DFT results

PBEsol ΔSCF on r2SCAN+rVV10 geometries run on am-HfO2 with a surface OH concentration of 6.7 per nm², Cl atom (in C2H6ClSi; bonded to Si; accepting an H bond from O) of reacted SiMe2Cl2 (split into C2H6ClSi (on O) and Cl (on Hf)), adsorbed at an areal density of 0.84/nm² (remark: not checked against measurements; one small patch, and a learned potential made the glass; other products may be lower) finished: core-level Cl 2p3/2 binding-energy shift (relative to Cl bonded to Si in gaseous SiMe2Cl2) = -1.57 eV